crystal  symmetry  case  measured  method  result
trigonal Fe5Si  P-3m1, trigonal  (11-20) slab, slab thickness = 5.9 Å  -  GGA-PBEsol  magnetic moment 1.8 μB/atom
FeSi-type PdAl  -  -  a = 4.867 Å (FeSi type (B20), high-temperature phase)  r²SCAN  lattice constant a 4.865 Å
Ta2W3  P4/mmm  (001) surface, 8.0 Å film  -  HSE  density of states within about 0.2 eV of the Fermi level 1.261 states/eV per atom
Y6MnSn2  -  (10-10) film, about 14 Å thick (on the ordered crystal's own axes)  -  HSE12  work function 3.1 eV
monoclinic Sr3Cu2Ga7  C2/m, monoclinic  (1 0 0) slab, slab thickness = 9.1 Å  -  HSE  calculated band gap 0.0 eV
tetragonal TiTe4  P4/mcc, tetragonal  (1 1 0) slab, slab thickness = 18.2 Å  -  MACE-MPA-0 (machine-learned potential)  surface energy 0.2 J/m2
orthorhombic ScOCl  Pmmn, orthorhombic  2D sheet, 2 layers thick  -  rVV10  electron affinity 4.2 eV
Rb2AuCl  R-3m  (10-10) surface, 6.8 Å film  -  optB88-vdW  ionization potential 4.4 eV